Simulation summary

1. Si-I, Si interstitial, charge -1, spin 1/2, about C2v symmetry, nucleus: Si with 4 Si at 2.34 to 2.35 Å, 3.98 Å from the atom with the most spin, mean of 4 alike: DD-PBE0 on HSE06 geometries (remark: probably depends on the cell's size; sensitive to the k-mesh; the isotropic part lacks core polarization) ²⁹Si Fermi contact term -38.1 MHz, b(²⁹Si) (A∥ = a + 2b) -0.44 MHz
2. Ag in place of one Al atom 4.2 Å below the Al/Ni-terminated NiAl(110) surface: BEEF-vdW on rescaled rev-vdW-DF2 geometries (remark: the same calculation in rev-vdW-DF2 missed its lab check on pure metals) substitution energy of Ag for Al relative to bulk Ag and bulk Al 1.80 eV